Simulation summary

* fluorine substituting for oxygen in amorphous indium zinc oxide with In:Zn = 2:1, fluoride-type F with two In nearest neighbors (2.11, 2.13 Å), defect in the +1 state: r2SCAN meta-GGA (remark: a learned potential made the glass) highest local vibrational mode frequency of the defect (harmonic, frozen host) 453 cm⁻¹, net Bader charge of that fluorine atom -0.79 e
* Si(110) surface with its remaining dangling bonds terminated by H, reaction SiHCl3(g) → SiHCl2* + Cl* (dissociative adsorption) at two top atoms that face each other across a trough (bare Si and bare Si), 1.25 nm² surface cell: transition-state theory on rev-vdW-DF2//r2SCAN+rVV10 (remark: r2SCAN+rVV10 missed its lab check on barriers) log10 of the rate constant in s⁻¹ from the adsorbed state at 800 °C 11.3
* cubic ordered Mg₀.₇₅Cd₀.₂₅Te in P4̄3m, #215, substitutional Li impurity at the Cd site, atomically ordered alloy: r2SCAN+rVV10 with HSE06 band edges + a polaron self-interaction correction (remark: such peaks were too low in GaN; this method missed its lab check on levels) free-to-bound emission peak (radiative electron capture, initial q = 0) 1.61 eV
* trigonal tantalum hemicarbide in P3̄m1, #164, Cl at an interstitial site, energetically most favorable site, gaseous Cl₂ as the Cl reservoir: PBEsol on rescaled r2SCAN geometries (remark: not checked against measurements; the lowest interstitial has a host atom off its site, which may take a high barrier to reach; in the undisturbed crystal it would dissolve less, bind to vacancies more strongly and perhaps move faster) E_sol (no ZPE) 3.64 eV, heat of solution with the ZPE correction calculated in r2SCAN 3.70 eV
* tetragonal zirconium trialuminide in I4/mmm, #139, unsupported (110) film with a thickness of 0.71 nm, made, D0_23 structure, 5-layer slab, both surfaces Al-terminated: PBEsol + non-self-consistent spin-orbit coupling on rescaled r2SCAN geometries DOS at EF 0.568 states/(eV atom)
* θ-aluminium oxide in C2/m, #12, Pt diffusing interstitially, path: the lowest for long-range travel along one line, charge 0: r2SCAN meta-GGA (remark: not checked against measurements) minimum eigenvalue of ΔPij = Pij(saddle) − ⟨Pij(ground state)⟩, averaged over orientations, P being the elastic dipole tensor (positive for expansion) -2.1 eV, intermediate principal value of the saddle-point elastic dipole tensor relative to the orientation-averaged ground state (positive = expansive) 0.5 eV, largest principal value of the saddle-point elastic dipole tensor relative to the orientationally averaged ground-state dipole tensor (positive for lattice expansion) 9.4 eV
* one Ga atom on free-standing monolayer 1H-MoSe2 with a vacancy of one Mo and all its six Se neighbours: RPBE on r2SCAN+rVV10 geometries (remark: the same calculation in r2SCAN+rVV10 missed its lab check; the empty opening is metastable) adsorption energy at the most stable site, relative to the isolated atom (positive = bound) 4.82 eV, energy relative to an adatom on the pristine sheet at its deepest site -4.24 eV
* the reaction Al(CH3CH(CH2)CH3)3* → Al(CH3CH(CH2)CH3)2* + CH3CH(CH2)CH3* on Al/Ni-terminated NiAl(110) precovered with 2.4 Me-amd per nm², 1.64 nm² cell, Me-amd: N,N'-dimethylacetamidinate: harmonic transition-state theory on optB88-vdW//rev-vdW-DF2 (remark: the same calculation in rev-vdW-DF2 missed its lab check on clean surfaces' barriers; it may split as it lands; the layer rearranges into a higher form than its reference, and a lower one may exist; may be too fast, as any rise to the separated fragments isn't counted) log10 kf(200 °C) in s⁻¹ -0.4, log10 kf(300 °C) in s⁻¹ 1.3, log10 kf(400 °C) in s⁻¹ 2.5
* HfO₂(1̄11) (monoclinic, hydroxylated, 2.3 terminal OH nm⁻² + 2.3 bridging OH nm⁻²), surface O atom (bonded to Hf, and to Si of the adsorbate; accepting an H bond from O; level with the adsorbate-free surface's top heavy atom) beside the adsorbed product of the step O-H* + SiH3(NSi2H6) → O-SiH3* + disilazane, adsorption density 0.76 nm⁻²: r2SCAN+rVV10 (remark: the product may have lower forms) interatomic distance between bonded O and Hf atoms 2.03 Å, length of the O-Si bond to the adsorbed species 1.64 Å, r(H···A) as hydrogen-bond acceptor from O–H 2.21 Å
* ordered Hf₀.₅Zr₀.₅O₂ in Pc, #7, complex formed by H at an interstitial site and a substitutional Ta impurity at the Hf site, polar orthorhombic phase, Hf and Zr in alternate (001) planes, charge +1, spin 1/2, about C1 symmetry, nucleus: O with 1 Ta at 2.05 Å, 1 Zr at 2.15 Å, 1 Hf at 2.17 Å and 1 H at 2.18 Å, 2.05 Å from the atom with the most spin: DD-PBE0 on HSE06 geometries (remark: this charge is never the stable one) isotropic ¹⁷O hyperfine constant A_iso 3.85 MHz, axial component of the ¹⁷O hyperfine tensor, (A∥ − A_iso)/2 -3.92 MHz, ¹⁷O CQ 2.52 MHz, local spin population from Voronoi analysis 0.038 electrons
* Gd-doped polar orthorhombic HfO₂ (Pca2₁) with Gd on 6.25% of cation sites and charge-compensating vacancies on 1.56% of O sites, (001) film, in-plane biaxial strain +3%, a single quasi-random Hf₃₀Gd₂O₆₃ configuration, best (lowest) unconstrained path found for reversing P in 32 f.u.: DFT-LDA (remark: not checked against measurements; the path passes a structure below both polar states; its saddle is one of uniform reversal) barrier height for polarization switching 25.2 meV per formula unit
* CHCHCCHC* dissociating to CHCHCCC* + H* on Al/Cu-terminated η2-CuAl(001) (b < c < a): harmonic transition-state theory on r2SCAN+rVV10//rev-vdW-DF2 (remark: the same calculation in rev-vdW-DF2 missed its lab check on barriers) log10 kf(200 °C) in s⁻¹ -3.1, log10 kf(300 °C) in s⁻¹ -0.2, log10 kf(400 °C) in s⁻¹ 1.9, log10(k_rev/s⁻¹) at 300 °C, per site at unit coverages 3.0
* Zn on In's site with added H near the interface of amorphous HfO2 on amorphous In2O3, 3.1 Å into the amorphous In2O3 from interface 1: HSE06 hybrid DFT (remark: one site in one model; the glass itself may hold the carrier; involves a charge at which the stack's own anions bond to each other; its depth differs with its charge; this method missed its lab check) ε(+2/0) − E_VBM, a-In₂O₃ 1.30 eV
* bare wurtzite ZnO(101̄0), recoil ejection of Zn from the surface, individual trajectory of zinc recoiling perpendicularly outward from 0.34 Å below the slab's highest atom, initial kinetic energy 9.847 eV, 3 Zn–O bonds to the surface, 0 K, 1.34 nm² cell: r2SCAN molecular dynamics perpendicular kinetic energy E⊥ of Zn at 110.18 fs 0.76 eV, perpendicular kinetic energy E⊥ of Zn at 146.18 fs 0.49 eV
* *CH₃CH₂OH → *CH₃CHOH + *H on CO*-precovered Mo(110), 10.7 CO* nm⁻², surface cell area 1.12 nm²: rev-vdW-DF2 (remark: this method missed its lab check on clean surfaces' barriers) barrier height from the adsorbed reactant to the transition state 1.15 eV, TS energy vs. gas-phase reactant 0.66 eV
* In₂O₃ (cubic, Ia-3) with 4.17% Br occupancy of the O sublattice (1.9×10²¹ cm⁻³), periodic dopants in charge state q = 0, undoped lattice parameters from r2SCAN, w/o SOC: LAK on r2SCAN geometries (remark: the same calculation in HSE06 missed its lab check) computed bandgap shift upon doping, measured between the host-like band edges 0.067 eV
* h-BN in P63/mmc, Al on B's site next to Si on B's site, at the measured lattice, charge 0, spin 1/2, about C1 symmetry, nucleus: N with 2 B at 1.42 to 1.44 Å and 1 Si at 1.70 Å, 1.7 Å from the atom with the most spin: r2SCAN on HSE06 geometries (remark: in a test radical the isotropic part was over 25% off the all-electron value) ¹⁴N isotropic hyperfine coupling constant 22.4 MHz, nitrogen-14 anisotropic hyperfine parameter (A∥ − a)/2 2.80 MHz
* O-site C with added H close to the a-HfO₂/a-InGa₃Zn₂O₈ interface, a-HfO₂ side of interface 1, d = 0.1 Å: r2SCAN meta-GGA (remark: one site in one model; includes a wider rearrangement of the stack; the passivant doesn't stay bonded at the defect; not checked against measurements) Eb (positive if bound) vs. interstitial H 4.9 Å into amorphous InGa₃Zn₂O₈, EF at the valence band maximum of amorphous InGa₃Zn₂O₈ -0.79 eV, binding energy of H relative to interstitial H at 4.9 Å into the amorphous InGa₃Zn₂O₈, positive for bound, EF at the a-InGa₃Zn₂O₈ midgap -0.79 eV, E_bind (> 0 if bound) relative to interstitial H 4.9 Å into amorphous InGa₃Zn₂O₈, EF at CBM (a-InGa₃Zn₂O₈) -0.79 eV
* 3C-silicon carbide in F4̄3m, #216, complex formed by a substitutional B impurity at the Si site and a substitutional B impurity at the Si site, 3C polytype, charge 0, Cs symmetry, local vibrational mode: the 2nd highest of 4, mostly of atoms other than the defect's B and B, in a phonon gap: r2SCAN meta-GGA (remark: its lab check passed, but had no case like this) harmonic wavenumber 719 cm⁻¹, ω_harm (¹¹B → ¹⁰B at both defect B atoms) 719 cm⁻¹
* nitrogen-vacancy–hydrogen complex near the interface of Si₃N₄-capped polar Al₀.₂₅Ga₀.₇₅N, 1.4 Å into amorphous Si₃N₄ from interface 2 (N face, (0001̄), of Al₀.₂₅Ga₀.₇₅N): r2SCAN meta-GGA (remark: one site in one model; shallow levels aren't counted; the passivant doesn't stay bonded at the defect; its depth differs with its charge) lowest-energy charge state with the Fermi level at the Al₀.₂₅Ga₀.₇₅N valence band edge 2 e, stable charge state at the CBM of Al₀.₂₅Ga₀.₇₅N 0.00 e
* (111) face of bare nickel, ordered monolayer of the carboxylic acid C7HF5O2 (R-COOH → RCOO* + ½ H2, R = pentafluorophenyl): rev-vdW-DF2 (remark: not checked against measurements; a small difference, which magnifies errors) differential reaction energy per molecule from 2.75 to 3.21 molecules/nm² (negative = favorable) -2.0 eV, differential reaction energy per molecule from 3.21 to 3.85 molecules/nm² (negative = favorable) -1.7 eV
* gas-phase ligand-exchange reaction HfH₂F₂ + SiH₄ → HfH₃F + SiH₃F: CCSD(T)//ωB97X-D3(BJ) (remark: not checked against measurements) reaction enthalpy ΔHr (298 K) 120.2 kJ/mol
* thermal ALD of CuAl2 on Al-terminated θ-CuAl2(001) from Cu(P(CH3)3)Cp, then AlH(CH3)2, doses: 10 Pa for 2 s then 100 Pa for 10 s, with 5 s purges: a mean-field microkinetic model on RPBE//rev-vdW-DF2 (worse than guessing on published processes) (remark: this model missed its lab check; the precursor already loosens a ligand as it lands; the model has no sink for the precursor's carbon, so any that stays limits growth; saturation is unsure, as dense layers rebuild the surface; the cycles deposit an excess of the co-reactant's metal, off the film's composition, with solid C favoured; the co-reactant alone keeps depositing its own metal) net Cu GPC at 400 °C 1.7 atoms/nm²
* near-interface Si dangling bond (back bonds: 2 Si, 1 O) in HfO₂ on Si(001), 0.4 Å into the Si from interface 1, the upper (001) face of Si against HfO2, total charge 0, reaction: Si-H + H′2 → Si-H′ + HH′: RPBE + transition-state theory with a kT/h prefactor (remark: one path at one site in one model; the same calculation in HSE06 missed its lab check) order of magnitude, log10(k/s⁻¹), of the forward rate with zero-point vibrational energy correction at 125 °C -11.4, order of magnitude, log10(k/s⁻¹), of the forward rate with zero-point vibrational energy correction at 400 °C -1.3